Simulation summary

With r²SCAN+rVV10, we obtain for an O atom (in C9H17HfN2O3; bonded to O and C) of the adsorbed product of the step O-Hf(C5H5)(NMe2)2* + O3 → O-Hf(C5H5)(NMe2)(NMeCH2-OOOH)* (earlier: HfCp(NMe2)3 binds at O-H and loses NMe2 as HNMe2) on hydroxylated monoclinic HfO2 (-111) facet with 2.3 terminal OH and 2.3 μ-OH groups per nm² (θ = 0.76 nm⁻²) (remark: the product may have lower forms) a d(O–O) of 1.40 Å, a r(O-C) of 1.46 Å and a height above the topmost non-hydrogen atom of the adsorbate-free surface of 1.6 Å.